## SrCuGe (P4/nmm), Li$_\text{Cu}$ center, 1 out of 8
r²SCAN-L results
electronic DOS in a window of about ±0.4 eV centered on the Fermi energy: 0.519 states/eV per atom

## Heusler MnCo$_2$Si, Mg$_\text{Si}$ center, 1 out of 8
DFT-PBEsol results
electronic DOS in a window of about ±0.4 eV centered on the Fermi energy: 0.401 states/eV per atom
total magnetic moment per cell: 38 μB
max. atomic spin moment m$_s$: 2.907 μB

## MnNi$_2$Al$_4$ (R-3m), Cu$_\text{Ni}$ center, 1 out of 8
DFT-PBEsol results
electronic DOS in a window of about ±0.4 eV centered on the Fermi energy: 0.555 states/eV per atom
spin polarization around the Fermi energy: -51.59 %
total magnetic moment per cell: 6.043 μB
max. atomic spin moment m$_s$: 1.725 μB

## Mn5Si3-type Zr5Si3 (P63/mcm)
SOGGA11 results
electronic DOS in a window of about ±0.4 eV centered on the Fermi energy: 0.526 states/eV per atom

## YFe$_2$GeP (I4mm), Ge$_\text{P}$[0] center, cell size N$_{atoms}$ = 25
WC results
remark: doubtful: the average over energy may be far from the value at the Fermi level itself, and can even change the other way
electronic DOS in a window of about ±0.4 eV centered on the Fermi energy: 0.737 states/eV per atom

## MoNi$_{14}$Ga (P4/mmm), H$_\text{i}$[0] center, cell size N$_{atoms}$ = 32
DFT-r2SCAN results
electronic DOS in a window of about ±0.4 eV centered on the Fermi energy: 0.930 states/eV per atom
spin polarization around the Fermi energy: -53.81 %
total magnetic moment per cell: 11.43 μB
max. atomic spin moment m$_s$: 0.950 μB

## FeCo$_2$F$_6$ (P-31m), Al$_\text{Co}$ center, 1 out of 6
DFT-PBEsol results
electronic DOS in a window of about ±0.4 eV centered on the Fermi energy: 0.706 states/eV per atom
spin polarization around the Fermi energy: -12.82 %
total magnetic moment per cell: 1.053 μB
max. atomic spin moment m$_s$: 3.477 μB

## MgScAu$_2$Si$_2$ (P-6m2), V$_\text{Si}$[0] center, cell size N$_{atoms}$ = 24
DFT-r2SCAN results
electronic DOS in a window of about ±0.4 eV centered on the Fermi energy: 0.343 states/eV per atom

## La$_8$AsTe$_4$S$_3$ (R-3m)
BEEF-vdW results
electronic DOS in a window of about ±0.4 eV centered on the Fermi energy: 0.591 states/eV per atom

## Mg3Y3PdGa2 (P31m), Ca substituting for Y, 1 in 9
r²SCAN+D3(BJ)-ATM results
electronic DOS in a window of about ±0.4 eV centered on the Fermi energy: 0.688 states/eV per atom

## CuFeCoGe2 (P2/c), Li substituting for Cu, 1 in 6
DFT-PBEsol results
electronic DOS in a window of about ±0.4 eV centered on the Fermi energy: 0.653 states/eV per atom

## Sr$_7$Pd$_2$Ag$_2$ (Imm2), V$_\text{Sr}$[0] center (next to 3 Ag and 2 Pd), cell size N$_{atoms}$ = 33
r²SCAN+D3(BJ)-ATM results
remark: doubtful: a label or description may not fit the structure that was computed
electronic DOS in a window of about ±0.4 eV centered on the Fermi energy: 0.544 states/eV per atom

## BaGa2Ge2 (P-3m1)
DFT-PBEsol results
electronic DOS in a window of about ±0.4 eV centered on the Fermi energy: 0.276 states/eV per atom

## La$_2$Rh$_4$AlGe$_3$ (P-4m2), V$_\text{Rh}$[0] center (site 3 of 3), cell size N$_{atoms}$ = 30
optB86b-vdW results
electronic DOS in a window of about ±0.4 eV centered on the Fermi energy: 0.623 states/eV per atom

## L21 MnFe$_2$Al
DFT-PBEsol results
remark: not the ground state
electronic DOS in a window of about ±0.4 eV centered on the Fermi energy: 0.900 states/eV per atom
spin polarization around the Fermi energy: 70.80 %
max. atomic spin moment m$_s$: 2.175 μB

## RbAmCO$_5$ (P6$_3$/mmc), V$_\text{O}$[0] center (4-fold site), cell size N$_{atoms}$ = 48
N12 results
remark: doubtful
electronic DOS in a window of about ±0.4 eV centered on the Fermi energy: 0.488 states/eV per atom
spin polarization around the Fermi energy: 100 %